Calculated properties

According to HISS+SOC, the (0001) surface of YF3 [P-3c1] (3.5 Å film) has a conduction band minimum below the vacuum level of 1.50 eV. According to PBEsol+D3(BJ), Se substituting for Te (3-fold site) in KHTe [P1] (25% Se) has a calculated width of the largest electronic gap close to EF of 0.253 eV and a calculated energy gap between occupied and unoccupied states of 0.253 eV. According to HSE, Rb2NiCl5 (100) [I4mm] (film 17.6 angstroms in thickness) has a mean nearest-neighbour distance of 2.522 Å, an extent of the slab's atomic coordinates along the surface normal of 17.25 Å and a minimum atomic pair distance r_min of 2.196 Å. At the r²SCAN level, TiAl3Co2Cu4 [Amm2] shows a mass per unit volume of 6.797 g/cm3, a mean nearest-neighbour distance of 2.493 Å, a unit-cell parameter a of 4.181 Å, a unit cell dimension b of 4.185 Å, a c of 13.98 Å and a mean Ti–neighbor distance (14 nearest neighbors) of 2.692 Å. According to vdW-DF, Mg2Al3B10 [P6/mmm] has a formation energy per atom of -0.14 eV per atom. At the HSE03 level, a sheet of Pt3TeS5 (remark: doubtful) shows a conduction band minimum below the vacuum level of 4.05 eV. According to HSEsol, the (100) surface of CoAgCu [C2/m] (11.9 Å film) (remark: doubtful: the cells may be in different spin or electronic states, so their differences needn't come from the stated change) has a largest single-site spin moment (m_max) of 2.058 μB. At the rev-vdW-DF2 level, NbMo2ReS8 [Pmm2] shows a N(E) within ~0.4 eV of EF of 0.389 states/eV per atom. According to r²SCAN, an As atom occupying a Te lattice site in Pb4S2SeTe [P-1] (1 in every 4 substituted) has a substitution energy E_sub of 1.38 eV. According to r²SCAN, a S atom occupying a P lattice site (next to 4 Nb, 4 P and 1 Ta) in TaNbSi2P2 [P4mm] (1 in every 16 substituted) has a unit-cell parameter a of 3.431 Å, a c of 7.728 Å, a ⟨d⟩ from the doped site to its 9 NNs of 2.792 Å and a relative change in mean atomic volume of 0.199 %. At the r²SCAN level, a neutral Re vacancy in Rb2ReCl6 [Fm-3m] (36-atom cell) (remark: not the ground state) shows a calculated width of the largest electronic gap close to EF of 0.894 eV and a calculated energy gap between occupied and unoccupied states of 0.000 eV. According to GGA-PBEsol, CaY2Cu [P4/mmm] has a N(E) within ~0.4 eV of EF of 1.261 states/eV per atom. According to r²SCAN, the (010) surface of SnSi6C [Cm] (5.5 Å film) has an E_surf of 1.13 J/m^2. At the LDA (VWN) level, AuAl [P4/nmm] shows a N(E) within ~0.2 eV of EF of 0.280 states/eV per atom and a ⟨vF⟩ of 8.145 10⁵ m/s. At the PBEsol+DMFT level, IrCoGe2 [Fm-3m] shows a largest local d moment surviving at long times in the paramagnet of 0.893 μB and a max. d-shell μ_inst of 1.540 μB. At the HSE level, a (010) thin film of TiMo3 (t_film ≈ 9 Å, surface ∥ parent {110}_cubic, outermost Ti → Ta) shows a calculated energy gap of 0.00 eV. At the r2SCAN+D3(BJ) level, an In atom occupying a Mo lattice site (site 2 of 2) in ZrMo2ReS8 [Pmm2] (1 in every 4 substituted) shows a N(E) within ~0.4 eV of EF of 0.399 states/eV per atom. At the DFT-LDA level, Te substituting for As in Ga6N2P3As [P3m1] (1 in 4) (remark: doubtful: it includes the strain energy of another functional's geometry) shows a substitution energy E_sub of 0.96 eV. According to r²SCAN, a neutral vacancy on the O sublattice (next to 4 In) in In3AlO6 [P-6m2] (pure-element reservoirs, 30-atom supercell) has an energy of formation of 3.92 eV. At the DFT-LDA level, Ag7Cu2 (001) [P-1] (film 12.0 angstroms in thickness) shows a N(E) within ~0.2 eV of EF of 0.245 states/eV per atom. According to MACE-MPA-0 (machine-learned potential), La2NiPtSn [Pm] has a La2Ni2Sn–La2Pt2Sn mixing energy (Cmmm endmembers as reference) of -12.64 meV atom⁻¹. According to r2SCAN+rVV10, RuO2 [P42/mnm] has a N(E) within ~0.4 eV of EF of 0.591 states/eV per atom. According to GGA-PBEsol, Na substituting for Rb in RbUO3 [Pm-3m] (1 in 8) has a substitution energy E_sub of 0.52 eV. At the r²SCAN level, LaY4Al2 (11-20) [R-3m] (film 8.0 angstroms in thickness) shows a WF of 3.41 eV.